Simulation summary

bixbyite In$_2$O$_3$ (Ia$\bar{3}$), Cr-on-In substitution (Cr$_\text{In}$), on the In site with 6 O neighbours at a mean 2.19 Å, net spin 2 μB at charge +1 and 3 μB at charge 0, in a metastable form at charge 0 by HSE (remark: the host also self-traps holes; such barriers missed their lab check, and real ones can be far lower) => height of the crossing point above the initial-state minimum in the configuration coordinate diagram, hole capture at q = 0 0.08 eV, nonradiative hole capture barrier in the Marcus approximation, charge state 0 before capture 0.05 eV
bare monoclinic HfO2(001), C atom (bonded to 2 H, C and S) of intact adsorbed EtSH, coverage 0.95 per nm² by r2SCAN ΔSCF on r2SCAN+rVV10 geometries (remark: its lab check passed, but had no case like this; the surface is metastable, as it has a lower form; at best metastable, as a reacted form is lower) => C 1s core-electron binding energy (CEBE) from the adsorbate-free substrate's vacuum level on a scale anchored to one measured line 291.00 eV
amorphous phase of In-Ga-Zn-O with 4:2:3 cation stoichiometry, O atom (bonded to 1 In and 3 Zn at 1.89 to 2.14 Å), defect-free, quenched sample 4 by LAK on r2SCAN geometries (remark: such values missed their lab check; a learned potential made the glass) => nuclear quadrupole coupling constant C_Q of ¹⁷O -1.83 MHz
chlorine substituting for oxygen in amorphous InGaZnO$_4$ generated with a cooling rate of 3 K/ps, at an O site originally bonded to Ga at 1.85 Å, Zn at 1.96 Å, In at 2.16 Å, In at 2.38 Å, Fermi level at the conduction band minimum, against ½Cl2 and ½O2 by HSE06 (relaxed in HSE06) (remark: a learned potential made the glass; not checked against measurements; one site in one model) => formation energy in charge state +1 3.08 eV, formation energy in charge state -1 4.49 eV
Ir(C$_2$H$_5$)Cl$_2$* → Ir(C$_2$H$_4$)Cl$_2$* + H* on Ir(111) by harmonic transition-state theory on RPBE//rev-vdW-DF2 (remark: further bonds break past the saddle) => log10 of the rate constant of the forward reaction in s⁻¹ at 200 °C 11.7, log10 of the rate constant of the forward reaction in s⁻¹ at 300 °C 11.9, log10 of the rate constant of the forward reaction in s⁻¹ at 400 °C 12.0, log10 of the reverse rate constant in s⁻¹ at 300 °C, per site at unit coverages 10.4
clean Mo(110), reaction HfCl4 → HfCl3* + Cl* at a full inhibitor layer of ethanol (bound by EtOH → C2H5O* + ½ H2; 5.9 per nm²), less one molecule per cell,, 1.54 nm² cell, gas at 10 Pa by transition-state theory on r2SCAN+rVV10 (remark: not checked against measurements; from a constrained structure, not a true saddle; its electronic state is in doubt; the inhibitors move aside, over an unknown barrier; the product can fall back, so it assumes a further step that takes 1 s; the reference layer relaxed to a lower form; the top may be a constrained point on the way into the layer; with estimated vibrations) => log10 of net reaction events per site per second at 150 °C, disregarding competing reactions -3.1, log10 of net reaction events per site per second at 250 °C, disregarding competing reactions -4.7, log10 of net reaction events per site per second at 350 °C, disregarding competing reactions -6.1
Ge-Si bond breaking by F⁻(aq) in SiGe modeled as a GeH(SiH$_3$)(OH)-SiH$_3$ cluster, 3 further explicit waters, etchant at 1 mol/L, direct path with no adduct by PBE0-D3(BJ)/SMD//B3LYP-D4 (remark: this method missed its lab check; ωB97M-V's barriers for Ge and SiGe are far above those from measured etch rates) => ΔG‡ at 25 °C (maximum rise in G from the reactants or any prior minimum) 139.0 kJ mol⁻¹, log₁₀(k$_{TST}$/s⁻¹) per bond (25 °C, [etchant] = 1 M) -11.6
amorphous Si3N4 with 4.3 F and 4.3 NH per nm², etch step (*N)2SiF2 + CHF3(g) → (*N)SiF3 + *N(CHF2) (CHF3 breaking the Si-N back bond; once the site has reacted with 1 HF), at the Si that starts bonded to F at 1.58, F at 1.58, N at 1.72 and N at 1.74 Å, whose 1.72 Å bond breaks, 1.16 nm² cell by r2SCAN+rVV10 (remark: one patch of a glass that a learned potential made; one site of one small amorphous model; the surface is metastable, as it has a lower form) => Hirshfeld atomic charge q(Si) of the reacting atom at the TS 0.51 e, Hirshfeld atomic charge q(C) of the reacting atom at the TS 0.33 e, Hirshfeld atomic charge q(F) of the reacting atom at the TS -0.24 e
M-phase (P21/c) ZrO$_2$ (011) film with 8 layers of metal ions and vacuum on both sides, 2×1 cell, bare by r2SCAN+rVV10 (remark: not checked against measurements) => distance between cation planes 1 and 2, counting inward from the surface (average of top and bottom faces) 1.286 Å, distance between cation planes 2 and 3, counting inward from the surface (average of top and bottom faces) 2.272 Å, distance between cation planes 3 and 4, counting inward from the surface (average of top and bottom faces) 1.496 Å, distance between cation planes 4 and 5, counting inward from the surface (average of top and bottom faces) 2.183 Å
AlAs, O-on-As substitution (O$_\text{As}$), charge -1, O relaxed off the site, no free-carrier scattering, 1e20 defects/cm³, 300 K, relaxation-time approximation by HSE06 (partly with r2SCAN force constants) + T-matrix and Boltzmann transport (remark: the same calculation in r2SCAN missed its lab check on dopants that give free carriers; the defect's scattering is probably a little low) => frequency at which the cumulative κ$_L$ reaches 50% of its total 1.5 THz, mean free path below which phonons carry 50% of the heat 280 nm
SiOCH(CH$_2$N(CH$_3$)$_2$)(CH$_3$) surface species on nickel (111) by rev-vdW-DF2 => q$_{Bader}$(ads) 0.61 e, adsorbate-induced work function change, one adsorbate per 0.85 nm² -1.40 eV, highest harmonic vibrational frequency of the adsorbate 3031 cm^-1
gaseous Sn(CF3)⁻, triplet, anion of: (trifluoromethyl)tin by PBE0-D3(BJ)//ωB97X-D3(BJ) (remark: the singlet is spin-contaminated, so the true gap is probably about twice this) => singlet–triplet electronic energy gap (E$_S$ − E$_T$) 0.23 eV
pristine TiN (100) facet, C atom (in C4F6; bonded to F and 2 C; one of 2 alike) of reacted octafluorocyclobutane (split into C4F6 (on Ti) and 2 × F (on Ti)), coverage 0.86 per nm² by r2SCAN ΔSCF on r2SCAN+rVV10 geometries (remark: its lab check passed, but had no case like this; other products may be lower; a charge-transfer final state, so the main line may lie higher) => C 1s XPS peak position on a Fermi-referenced binding-energy scale calibrated with one measured line 287.91 eV
the Σ77 (645)[11-2] symmetric tilt grain boundary in fcc Al by r²SCAN => largest cavity radius, center to nearest nucleus 2.34 Å
CH$_3$N* dissociation into CH$_3$* and N* on the N-terminated ε-TaN(10$\bar{1}$1) surface by RPBE//rev-vdW-DF2 => activation energy (E$_a$) relative to the adsorbed reactant state 1.50 eV
SiH decomposition (SiH* → H* + Si*) over F-modified Ru(0001) with 11.8 F adatoms per nm², 1.02 nm² cell by RPBE//rev-vdW-DF2 (remark: an adsorbed state may be short-lived; only an estimate, as no saddle converged) => activation energy (E$_a$) relative to the adsorbed reactant state 0.89 eV
a-InGaO (In:Ga = 1:1), O atom (bonded to 1 In and 2 Ga; 3.75 Å from the defect) at interstitial H (charge -1; as H on metal; nearest metals In at 1.9 Å, In at 2.0 Å, Ga at 2.6 Å, In at 2.9 Å and Ga at 3.4 Å) by r²SCAN (remark: not checked against measurements; a learned potential made the glass; usually not the lowest form at this charge; includes a lasting rearrangement of the glass; without the cell's charged background, about 0.2 eV higher per unit of positive charge; with the core hole its sign may differ) => initial-state O 1s core-level binding energy shift relative to the O average in the defect-free film 0.36 eV, defect-induced initial-state shift in the O 1s binding energy of the same atom -0.09 eV
the gas-phase ion-pair formation e⁻ + C2H5 → C2H4⁺ + H⁻ + e⁻, parent molecule: ethyl radical by ωB97M-V//ωB97X-D3(BJ) (remark: not checked against measurements) => thermochemical onset at 0 K 11.01 eV
LiIrB (Fddd), r2SCAN structure, axes a < b < c by PBEsol + Boltzmann transport with a constant mean free path (remark: the same calculation in r2SCAN missed its lab check) => weak-field ordinary Hall coefficient at 295 K with the magnetic field along the a axis 19.8 ×10⁻¹⁰ m³/C, low-field ordinary Hall constant at 295 K for a field applied along the b direction (positive if hole-like) 15.9 ×10⁻¹⁰ m³/C, weak-field ordinary Hall constant at 295 K for a c-axis field (positive if hole-like) -23.4 ×10⁻¹⁰ m³/C, direction-averaged initial slope dρ_H/dB of the ordinary Hall resistivity at 295 K (negative if electron-like) 4.11 ×10⁻¹⁰ m³/C
amorphous Al2O3 on amorphous SiO2, Si atom (bonded to 3 O at 1.61 to 1.67 Å and 1 Si at 2.31 Å; 1.4 Å from the defect's centre; 0.8 Å into the amorphous SiO2 from the interface) at an O vacancy (charge 0; 1.7 Å into the amorphous SiO2 from the interface) in a stack by r2SCAN ΔSCF on HSE06 geometries (remark: atoms' shifts narrowly missed their lab check; one small model of the interface; the frozen core made Si's shifts 12% too large in test molecules) => Si 2p binding energy shift relative to the average inside the defect-free amorphous SiO$_2$ -1.10 eV
RhSi (Pnma), Si self-interstitial (Si$_\text{i}$) by RPBE + transition-state theory with r2SCAN vibrations (remark: the same calculation in r2SCAN missed its lab check on diffusion in compounds; a lower path may exist) => log10 of the defect diffusion coefficient along the a axis in cm²/s at 300 °C -13.6
dehydrated a-SiO$_2$ (strained, exposed Si sites, 1.4 free OH nm⁻²), surface Si atom (bonded to H and 3 O; 1.5 Å below the adsorbate-free surface's top heavy atom) beside reacted SiH4 (split into SiH3 (on O) and H (on Si)), coverage 0.69 per nm² by HSE06 ΔSCF on r2SCAN+rVV10 geometries (remark: its lab check passed, but had no case like this; one small patch, and a learned potential made the glass; the surface is metastable, as it has a lower form; other products may be lower) => Si 2p3/2 core-electron binding energy (CEBE) from the adsorbate-free substrate's vacuum level on a scale anchored to one measured line 108.75 eV, Si 2p3/2 CLS relative to the substrate component -0.10 eV
(110) surface of tantalum carrying 3.3 Cl per nm² on the terrace, etch step *TaCl + *Cl → TaCl2(g) (the Ta is an adatom, and takes Cl from the terrace), 1.23 nm² cell by r2SCAN+rVV10 => zero-point-energy contribution to the activation barrier -0.02 eV
cross-layer V_Te–N_Te complex in freestanding single-layer 2H-MoTe$_2$ by rev-vdW-DF2 (remark: not checked against measurements) => formation energy of the neutral defect relative to gas-phase N$_2$ and solid Te 1.96 eV